Calculated properties

Formula  Space group  Functional  Near-Fermi-level density of states (DOS, window half-width ≈ 0.4 eV) [states/eV per atom]
LaYC4  #65  TPSS  0.309
Hf2Zr3TiN6  P-62m  SCAN  0.290
LaHgHfBi3  #11  HISS  0.285
NbReMo2Se8  Pmm2  HSE06  0.283